{"formula": "a-HfO2 terminated by OH at an areal density of 6.7 nm⁻²", "case": "band of the bend of OH bonded to two Hf (the 2nd highest in wavenumber of 6 such; one mode per cell) at the reacting site before the step O-H* + O-HfCl3* → (O)2HfCl2* + HCl (earlier: HfCl4 binds at O-H and loses Cl as HCl), 1.2 nm² cell", "xc": "DFT-PBEsol", "remark": "not checked against measurements; one small patch, and a learned potential made the glass", "infrared intensity (per cell, field normal to the surface) [km/mol]": 0.3}
{"formula": "hydroxylated α-Al2O3(0001), with 15.3 bridging OH per nm²", "case": "band of the Hf-Cl stretch of Cl bonded to Hf (one mode per cell) at the reacting site before the step O-H* + (O)2HfCl2* → (O)3HfCl* + HCl (earlier: HfCl4 binds at O-H and loses Cl as HCl, then the grafted group loses Cl as HCl to another O-H), 1.4 nm² cell", "xc": "DFT-PBEsol", "remark": "not checked against measurements; less sure, as it couples to atoms that were held", "infrared intensity (per cell, field normal to the surface) [km/mol]": 7.2}
{"formula": "α-cristobalite SiO2(101) with 4.9 single silanols per nm²", "case": "band of the O-H stretch of OH bonded to Zr (the 2nd highest in wavenumber of 3 such; one mode per cell) at the reacting site before the step Zr-O-H* + HfCl4 → Zr-O-HfCl3* + HCl (earlier: ZrCl4 binds at O-H and loses Cl as HCl, then H2O replaces the grafted group's Cl with OH, releasing HCl (three times)), 1.6 nm² cell", "xc": "DFT-PBEsol", "remark": "not checked against measurements; rough, from few k-points", "infrared intensity (per cell, summed over both in-plane directions) [km/mol]": 150}
{"formula": "a-InGaZnO4 terminated by OH at an areal density of 6.9 nm⁻²", "case": "band of the O-H stretch of hydrogen-bonded OH bonded to two Zn (one mode per cell) at the reacting site after the step O-SiH2(NEt2)* + H2O → O-SiH2(OH)* + HNEt2 (earlier: SiH2(NEt2)2 binds at O-H and loses NEt2 as HNEt2), 1.2 nm² cell", "xc": "DFT-PBEsol", "remark": "not checked against measurements; one small patch, and a learned potential made the glass; the product may have lower forms; rough, from few k-points", "infrared intensity (per cell, summed over both in-plane directions) [km/mol]": 640}